Calculated properties

Within DFT (r2SCAN), the (0001) facet of ilmenite-type magnesium metagermanate (13.9 Å thick) is found to have an electron affinity of 1.22 eV.
Within DFT (LDA), the (11-20) facet of ScAlN<sub>2</sub> in R3m, no. 160 (4.8 Å thick) is found to have an electron affinity of 3.03 eV.
The (010) surface of BaGa2As2 in P21/c (5.1 Å film) was studied in DFT-PBE, where its electron affinity equals 2.68 eV.
Within DFT (r2SCAN), the (111) surface of C in Fd-3m (10.3 Å film, hydrogen-capped) is found to have an electron affinity of 0.44 eV.
Within DFT-PBE, the (11-20) facet of CaMgTe<sub>2</sub> in P3m1, no. 156 (7.1 Å thick) is found to have an electron affinity of 2.36 eV.
Within RPBE+D3, the (010) facet of Al<sub>2</sub>GaP<sub>2</sub>As in Imm2, no. 44 (3.9 Å thick) is found to have an electron affinity of 3.41 eV.
Within HSE06@PBE, a sheet of 3R-MoSSe in R3m (3 layers) (remark: doubtful) is found to have an electron affinity of 3.21 eV.
The (11-20) facet of CuPt-ordered AlGaAs<sub>2</sub> (4.0 Å thick) was studied in DFT-PBEsol, where its electron affinity equals 3.79 eV.
Within hybrid DFT (HSE06), a sheet of Sn2Ge2S4TeSe3 (remark: doubtful) is found to have an electron affinity of 5.67 eV.
Within HSE06@PBE, a two-dimensional crystal of Sb<sub>2</sub>AsClBr<sub>2</sub> in Pmn2<sub>1</sub>, no. 31 (1 layer thick) (remark: doubtful: the cell's symmetry or starting geometry may have kept it from a lower structure) is found to have an electron affinity of 4.26 eV.
A two-dimensional crystal of CoC<sub>2</sub>N<sub>2</sub>S<sub>2</sub> in C2/m, no. 12 (1 layer thick) was studied in HSEsol, where its electron affinity equals 4.05 eV.
Within WC, the (10-10) facet of sodium indate in R-3m, no. 166 (5.7 Å thick) is found to have an electron affinity of 5.06 eV.
Within DFT (r2SCAN), the (11-20) facet of Pb<sub>4</sub>SnTe<sub>5</sub> in R-3m, no. 166 (9.1 Å thick) is found to have an electron affinity of 3.77 eV.
The (110) facet of fluorite cadmium fluoride (5.8 Å thick) was studied in DFT-PBE, where its electron affinity equals 4.53 eV. As measured, CdF2 (fluorite, Fm-3m) has an electron affinity of 4 eV (single crystal, photoemission yield).
Within DFT-PBEsol, a two-dimensional crystal of Sb<sub>2</sub>Se<sub>2</sub>Te is found to have an electron affinity of 4.87 eV.
The (001) facet of rock-salt cesium chloride in Fm-3m, no. 225 (13.8 Å thick) was studied in PBE+D3, where its electron affinity equals 0.52 eV.
A two-dimensional crystal of TiPBr in P3m1, no. 156 (3 layers thick) was studied in r2SCAN+D3(BJ) (remark: doubtful), where its electron affinity equals 4.13 eV.
Within HSE06@PBE, a two-dimensional crystal of InGaS<sub>2</sub> in P-3m1, no. 164 (3 layers thick) (remark: doubtful) is found to have an electron affinity of 4.45 eV.
The (100) facet of yttrium tantalate in P2<sub>1</sub>, no. 4 (15.3 Å thick) was studied in DFT-PBEsol, where its electron affinity equals 3.91 eV.
Within DFT (LDA), a sheet of MoSeTe in P3m1 (2 layers) (remark: doubtful) is found to have an electron affinity of 4.81 eV.
A two-dimensional crystal of 1T-hafnium diselenide in P-3m1, no. 164 (4 layers thick) was studied in DFT (r2SCAN), where its electron affinity equals 5.08 eV.
Within HSEsol, the (11-20) facet of In<sub>3</sub>PAsSb in P3m1, no. 156 (4.4 Å thick) is found to have an electron affinity of 3.53 eV.
Within PBEsol+D3(BJ), the (11-20) facet of Ga<sub>2</sub>AsBi in P3m1, no. 156 (6.5 Å thick) is found to have an electron affinity of 4.43 eV.
The (010) facet of hafnium silicate in Cmmm, no. 65 (13.0 Å thick) was studied in DFT (LDA), where its electron affinity equals 6.24 eV.
A two-dimensional crystal of rucklidgeite (PbBi<sub>2</sub>Te<sub>4</sub>) (1 layer thick) was studied in vdW-DF-cx, where its electron affinity equals 4.48 eV.
Within HSE06@PBE, a neutral V<sub>Te</sub> center (next to 2 Bi and 1 In) in a sheet of Bi<sub>2</sub>InSbTe<sub>6</sub> (20 atoms per supercell) (remark: doubtful) is found to have an electron affinity of 4.46 eV.
The (010) facet of molybdenum digermanide in Pnma, no. 62 (3.5 Å thick) was studied in DFT (r2SCAN), where its electron affinity equals 4.53 eV.
The (100) facet of strontium nickel tungstate in I4/m, no. 87 (11.2 Å thick) was studied in hybrid DFT (HSE06) (remark: not the ground state), where its electron affinity equals 3.41 eV.
Within hybrid DFT (HSE06), the (11-20) facet of PbMgSeTe in R3m, no. 160 (4.3 Å thick) is found to have an electron affinity of 3.12 eV.
Within DFT-PBEsol, the (11-20) facet of CdHgZnSe<sub>3</sub> in P3m1, no. 156 (6.4 Å thick) is found to have an electron affinity of 4.36 eV.
The (111) facet of diamond-cubic germanium (H-passivated thin film, t = 6.5 Å) was studied in DFT (r2SCAN), where its electron affinity equals 3.80 eV.
The (100) facet of ScGaN<sub>2</sub> in Pmn2<sub>1</sub>, no. 31 (8.3 Å thick) was studied in DFT-PBEsol, where its electron affinity equals 2.24 eV.